First-principles data

Compound & Space group & Method & Wulff shape flatness & Elongation of the Wulff shape & Sphericity of the equilibrium crystal shape & Energy of formation of a 5 nm nanocrystal [eV/atom] \\
\hline
MnNi6As & P4/mmm & DFT (r2SCAN) & 1.18 & 1 & 0.93 & -0.006 \\